First-principles data

With r2SCAN+D4, we obtain for Rb5Ag3 (P3m1) (remark: doubtful: it includes the strain energy of another functional's geometry) a ΔHf of 0.19 eV/atom.
Calculations on TaNbSe5 (I4mm) with PBEsol yield a ΔHf of -0.22 eV/atom.
With r2SCAN, we obtain for SnGe3Si8 (P3m1) (remark: doubtful: it includes the strain energy of another functional's geometry) a ΔHf of 0.09 eV/atom.
Calculations on YGaN2 (R-3m) with optB88-vdW yield a ΔHf of -1.16 eV/atom.
With LDA, we obtain for SbBP2 (P3m1) (remark: doubtful: it includes the strain energy of another functional's geometry) a ΔHf of 0.24 eV/atom.
With optB86b-vdW, we obtain for MnCoGe (P63/mmc) (remark: doubtful: it includes the strain energy of another functional's geometry) a ΔHf of -0.19 eV/atom.
With PBEsol, we obtain for Mn2SbPb (P-6m2) (remark: doubtful: it includes the strain energy of another functional's geometry) a ΔHf of 0.25 eV/atom.
Calculations on cubic perovskite lead zirconate with PBE (remark: doubtful: it includes the strain energy of another functional's geometry) yield a ΔHf of -2.43 eV/atom.
With PET-OMAD-S (machine-learned potential), we obtain for C15 SrAl2 a ΔHf of -0.27 eV/atom.
Calculations on K2BiNbO6 (Pmm2) with PBEsol yield a ΔHf of -1.89 eV/atom.
Calculations on ordered Ga0.5Al0.5P (Pmc21) with AM05 (remark: doubtful: it includes the strain energy of another functional's geometry) yield a ΔHf of -0.45 eV/atom.
With PBE, we obtain for Mg2HfGeO6 (R3) a ΔHf of -2.63 eV/atom.
Calculations on Sc2In3AlN6 (Cm) with PET-OMat-S (machine-learned potential) yield a ΔHf of -0.64 eV/atom.
With r2SCAN+rVV10, we obtain for Nb3MoS4Se4 (Pm) (remark: doubtful: it includes the strain energy of another functional's geometry) a ΔHf of -1.03 eV/atom.
With r2SCAN, we obtain for BaCuP (P63/mmc) (remark: doubtful: it includes the strain energy of another functional's geometry) a ΔHf of -0.88 eV/atom.
With PET-OMat-S (machine-learned potential), we obtain for SnPt3SSe7 (P3m1) (remark: doubtful: it includes the strain energy of another functional's geometry) a ΔHf of -0.37 eV/atom.
With rSCAN, we obtain for A15 Nb3Si (Pm-3n) (remark: doubtful: it includes the strain energy of another functional's geometry) a ΔHf of -0.37 eV/atom.
Calculations on ZrBrCl (P4/nmm) with SCAN (remark: doubtful: it includes the strain energy of another functional's geometry) yield a ΔHf of -1.07 eV/atom.
Calculations on Pt4GeSi3 (Pm) with AM05 (remark: doubtful: it includes the strain energy of another functional's geometry) yield a ΔHf of -0.67 eV/atom.
Calculations on Li2TaNbO6 (R-3) with LDA yield a ΔHf of -3.14 eV/atom.
With PBEsol, we obtain for AgTe3 (Im-3m) a ΔHf of -0.02 eV/atom.
With PET-MAD-S 1.6 (machine-learned potential), we obtain for Cd6S5Se (P3m1) a ΔHf of -0.81 eV/atom.
With MACE-MPA-0 (machine-learned potential), we obtain for Ta2Nb5C7 (C2/m) a ΔHf of -0.58 eV/atom.
Calculations on CsKAgAuCl6 (F-43m) with r2SCAN yield a ΔHf of -1.23 eV/atom.